| crystal | space group | case | theory | remark | result |
|---|---|---|---|---|---|
| InGaAsSb | Pmm2, no. 25 | [100] axis strained uniaxially by -3% | DFT (r2SCAN) | - | strain energy per atom 6.753 meV atom⁻¹; uniaxial stress σ (positive in tension) -2.563 GPa |
| Pb₃Ge₅ | Amm2, no. 38 | +2.25% biaxial strain parallel to (010), zero out-of-plane strain | PET-OMat-S (machine-learned potential) | doubtful: it relaxed to a cell whose proportions differ from the given one's by over 8% | strain energy per atom 7.704 meV atom⁻¹; half-trace of the in-plane stress tensor (compression negative) 1.660 GPa |
| Cs₂BaCaZnSe₄ | Cm, no. 8 | +2% (010) biaxial strain | DFT (r2SCAN) | - | strain energy per atom 2.662 meV atom⁻¹; half-trace of the in-plane stress tensor (compression negative) 0.561 GPa |
| ordered In₀.₆Al₀.₄P | I4̄m2, no. 119 | +2% (001) biaxial strain | rVV10 | - | strain energy per atom 5.604 meV atom⁻¹; half-trace of the in-plane stress tensor (compression negative) 1.824 GPa |
| ordered MgS₀.₈Te₀.₂ | I4̄m2, no. 119 | +2.25% (001) biaxial strain | DFT (PBEsol) | - | strain energy per atom 2.675 meV atom⁻¹; half-trace of the in-plane stress tensor (compression negative) 0.747 GPa |
| YScAlN₃ | P3m1, no. 156 | [0001] axis strained uniaxially by +1% | PET-OMat-S (machine-learned potential) | - | strain energy per atom 1.333 meV atom⁻¹; uniaxial stress σ (positive in tension) 3.724 GPa |
| SrZrN₂ | R3̄m, no. 166 | +3.6% (0001) biaxial strain | DFT (r2SCAN) | - | strain energy per atom 41.16 meV atom⁻¹; half-trace of the in-plane stress tensor (compression negative) 11.98 GPa |
| MgO₂ | Pa3̄, no. 205 | [001] axis strained uniaxially by -1.5% | DFT (r2SCAN) | - | strain energy per atom 1.583 meV atom⁻¹; uniaxial stress σ (positive in tension) -3.622 GPa |
| ordered Rb₀.₅Li₀.₅Br | Immm, no. 71 | [100] axis strained uniaxially by -0.75% | MACE-MPA-0 (machine-learned potential) | - | strain energy per atom 0.133 meV atom⁻¹; uniaxial stress σ (positive in tension) -0.171 GPa |
| Cu₂InGaSe₂Te₂ | C2, no. 5 | +3% (001) biaxial strain | DFT (r2SCAN) | - | strain energy per atom 15.02 meV atom⁻¹; half-trace of the in-plane stress tensor (compression negative) 2.997 GPa |
| MgZrIrIn | F4̄3m, no. 216 | ε = +3% along [110], all other strain components zero | PET-OMat-S (machine-learned potential) | - | strain energy per atom 10.91 meV atom⁻¹; uniaxial stress σ (positive in tension) 6.093 GPa |
| MgZn₂O₃ | I4̄m2, no. 119 | -1.5% (110) biaxial strain | DFT (PBEsol) | - | strain energy per atom 1.832 meV atom⁻¹; half-trace of the in-plane stress tensor (compression negative) -1.600 GPa |
| AlBN₂ | Pm, no. 6 | -0.75% (100) biaxial strain | r²SCAN+rVV10 | - | strain energy per atom 1.244 meV atom⁻¹; half-trace of the in-plane stress tensor (compression negative) -2.497 GPa |
| γ-Mg₂GeO₄ | - | [001] axis strained uniaxially by -3% | rigid-ion Morse (force field) | - | strain energy per atom 5.148 meV atom⁻¹; uniaxial stress σ (positive in tension) -5.209 GPa |
| BaSi₆N₈O | Imm2, no. 44 | -1.2% (001) biaxial strain | DFT (r2SCAN) | - | strain energy per atom 4.887 meV atom⁻¹; half-trace of the in-plane stress tensor (compression negative) -5.553 GPa |
| SrCu₂O₂ | I4₁/amd, no. 141 | ε = +1.6% along [110], all other strain components zero | DFT (r2SCAN) | - | strain energy per atom 1.108 meV atom⁻¹; uniaxial stress σ (positive in tension) 1.495 GPa |